GGA-PBEsol run on WRu3Al2 [No. 123], biaxial ε∥ = +1%, (100) plane finished: density of states within about 0.2 eV of the Fermi level = 0.563 states/eV per atom, mean in-plane stress, positive in tension = 3.724 GPa
HSE06 run on Ca3Ag [No. 187] finished: density of states within about 0.2 eV of the Fermi level = 0.725 states/eV per atom, shear modulus (Hill average) = 6.87 GPa, Young's modulus (Hill average) = 18.48 GPa, elastic constant C11 = 25.27 GPa, elastic constant C12 = 18.13 GPa, elastic constant C13 = 12.77 GPa
HSE06 run on Ni2AuCd [No. 123], -0.5% [100] uniaxial strain finished: theoretical band gap = 0.00 eV
LDA (VWN) run on Mg2YSi2 [No. 139] finished: density of states within about 0.2 eV of the Fermi level = 0.422 states/eV per atom
PET-OMat-S (machine-learned potential) run on Y2Ir2Cu [No. 71] finished: volume = 19.8 Å³ per atom
r²SCAN run on SrPbTi2O6 [No. 25] (remark: doubtful) finished: hole mass (harmonic mean over directions) = 1.014 m_e
r²SCAN run on LuTaN2O [No. 26], lattice fixed to that of LaTaN2O (remark: without LO-TO splitting) finished: highest zone-center phonon frequency = 920 cm⁻¹
MACE-MPA-0 (machine-learned potential) run on Zn3Al2S5Se [No. 146], (0001)-plane biaxial strain: -1.5%, cell clamped out of plane finished: energy relative to the unstrained cell = 3.725 meV/atom, mean in-plane stress, positive in tension = -1.878 GPa